Simulation summary

At the r2SCAN+rVV10 level, polar orthorhombic (Pca2_1) Hf₀.₅Zr₀.₅O₂, La on 6.25% of cation sites, Y on 6.25% of cation sites, compensating O vacancies on 3.12% of O sites (fully relaxed Hf₁₄Zr₁₄La₂Y₂O₆₂ supercell, one special quasi-random structure) shows a d_polar, anion average, referenced to fluorite sites of 0.234 Å.